First-principles data

Calculations on the (1 0 0) K3OBr surface in #127 (film thickness 18.2 Å) with BLYP yield a conduction band minimum below the vacuum level of 0.90 eV.
Calculations on a neutral nitrogen-on-carbon antisite (NC) (site 2 of 2) in Nb5C4N in #166 (vs. pure elements, 40 atoms/cell) with PBEsol yield a formation energy E_f of -1.22 eV.
With r2SCAN+rVV10+SOC, we obtain for a neutral Mg-on-Sc antisite in MgSc2Hf in P4/mmm (48-atom cell) a DOS within ~0.4 eV of EF of 0.927 states/eV per atom.
With PET-MAD-S 1.6 (machine-learned potential), we obtain for the (010) surface of Cu2GeSSe2 in Imm2 (11.5 Å film) a γ_surf of 0.27 J/m2.
Calculations on silver-site ruthenium (RuAg) in AgAlTe2 in #122 (1 out of 8) with r2SCAN+rVV10 yield a total spin magnetic moment of the cell of 3 μB and a largest single-site spin moment (m_max) of 2.107 μB.
Calculations on the (1 0 0) α-TeO2 surface in #92 (film thickness 12.1 Å) with HSE06 yield an IP of 6.43 eV.
With Hartree-Fock, we obtain for chalcopyrite CuAlS2 a calculated largest energy gap near the Fermi level of 9.931 eV and a calculated highest occupied to lowest unoccupied eigenvalue gap of 9.931 eV. As measured, it has a band gap of 3.5 eV (chalcopyrite, 298 K).
Calculations on the (1 0 0) Pd4AuIn surface in #12 (film thickness 12.6 Å) with r2SCAN+SOC yield a DOS within ~0.2 eV of EF of 0.462 states/eV per atom.
Calculations on the (1 1 0) pyrite-type RuS2 surface (film thickness 7.9 Å) with PBEsol yield a conduction band minimum below the vacuum level of 4.70 eV.
Calculations on Ag2PO4 in Fddd with HSE06 yield a DOS within ~0.4 eV of EF of 0.262 states/eV per atom.
Calculations on CaIn2S4 in #97 with HSE06 yield a calculated band gap of 3.13 eV. In the lab, CaIn2S4 (Fd-3m) shows a band gap of 1.98 eV.
Calculations on ordered InSe0.5S0.5 in #186 with HSE06+D3 yield a calculated minimum direct band gap of 1.513 eV and a directionally averaged hole effective mass (harmonic mean) of 0.360 m_0.
Calculations on CuClI in #2 with r²SCAN yield a lattice parameter a of 4.242 Å, a length of lattice vector b of 6.522 Å, a c-axis length of 6.850 Å, a theoretical density of 4.524 g/cm³, a mean distance to the closest neighbouring atom of 2.372 Å and a closest atom–atom distance of 2.281 Å.
Calculations on a (100) slab of TiTaSi (slab thickness of about 11 Å, indexed in the ordered cell, Ti atoms nearest the surface replaced with Zr) with PBEsol yield a mean distance to the closest neighbouring atom of 2.595 Å, a geometric thickness (center to center of the outermost atoms) of 9.820 Å and a separation between a replacement atom and the closest atom in the rest of the thin film of 2.741 Å.
With r²SCAN, we obtain for the (0001) VAu3 surface in #194 (film thickness 9.2 Å) (remark: not the ground state) a net spin moment of 0.80 Bohr magnetons per atom.
With SG4, we obtain for a neutral Mg vacancy (next to 2 Bi and 10 Mg) in Mg8Bi in I4/mmm (72-atom cell, Mg-rich) a formation energy E_f of 0.71 eV.